Calculated properties

Crystal & Symmetry & System & Theory & Result \\
\hline
wurtzite AlAs & P63mc & -3% biaxial strain in the (0001) plane & MACE-MPA-0+D3(BJ) (machine-learned potential) & strain energy per atom 21.68 meV per atom; mean biaxial stress (tension positive) -5.113 GPa \\
NaLaTi2O6 & P4/mmm & uniaxial strain ∥ [110]: +0.8% & PBEsol & strain energy per atom 0.524 meV per atom; uniaxial stress σ (positive in tension) 2.033 GPa \\
Zn2SSe & R3m & +0.8% uniaxial strain along [0001] & PBE & strain energy per atom 0.427 meV per atom; uniaxial stress σ (positive in tension) 0.715 GPa \\
SnSiGe2 & Cm & -3% equibiaxial strain in (100), other strain components zero & GFN1-xTB (tight binding) & strain energy per atom 24.85 meV per atom; mean biaxial stress (tension positive) -5.564 GPa \\
Sn2Si5Ge & P3m1 & uniaxial strain ∥ [11-20]: -0.5% & GFN1-xTB (tight binding) & strain energy per atom 0.136 meV per atom; uniaxial stress σ (positive in tension) -0.342 GPa \\
3C-SiC & F-43m & +3% uniaxial strain along [110] & Vashishta (force field) & strain energy per atom 9.152 meV per atom; uniaxial stress σ (positive in tension) 9.273 GPa \\
Ta3AlC2 MAX phase & - & +3% strain along [0001], no Poisson relaxation & MACE-MPA-0 (machine-learned potential) & strain energy per atom 13.00 meV per atom; uniaxial stress σ (positive in tension) 10.19 GPa \\
B1 CaSe & - & uniaxial strain ∥ [111]: +2.4% & LDA & strain energy per atom 3.197 meV per atom; uniaxial stress σ (positive in tension) 1.815 GPa \\
Al4Te2SeS & P3m1 & +3% biaxial strain in the (0001) plane, other dimensions held & CHGNet 0.3.0+D3(BJ) (machine-learned potential) & strain energy per atom 11.16 meV per atom; mean biaxial stress (tension positive) 2.075 GPa \\
BaSr2O3 & P-3m1 & uniaxial strain ∥ [0001]: -3% & rigid-ion Morse (force field) & strain energy per atom 3.177 meV per atom; uniaxial stress σ (positive in tension) -1.780 GPa \\
ZnSiO3 & R32 & +2% (0001) biaxial strain & rigid-ion Morse (force field) & strain energy per atom 10.15 meV per atom; mean biaxial stress (tension positive) 8.722 GPa \\
HfGeO4 & Cmmm & -0.75% uniaxial strain along [010] & MACE-MPA-0 (machine-learned potential) & strain energy per atom 0.820 meV per atom; uniaxial stress σ (positive in tension) -3.159 GPa \\
Hf3ZrSi4S4 & I4mm & +1.6% (100) biaxial strain & CHGNet 0.3.0+D3(BJ) (machine-learned potential) & strain energy per atom 6.713 meV per atom; mean biaxial stress (tension positive) 3.703 GPa \\
Gd2CoGa4Al4 & P4/mmm & sheared by +2.4% between the [110] and [001] axes & MACE-MPA-0 (machine-learned potential) & strain energy per atom 1.985 meV per atom; shearing stress (τ) 1.448 GPa \\
PbSiGe2 & P-4m2 & uniaxial strain ∥ [110]: +1% & PET-MAD-S 1.6 (machine-learned potential) & strain energy per atom 0.430 meV per atom; uniaxial stress σ (positive in tension) 0.555 GPa \\
MgZnTe2 & P3m1 & +1.5% (11-20) biaxial strain & RPBE & strain energy per atom 2.866 meV per atom; mean biaxial stress (tension positive) 0.940 GPa \\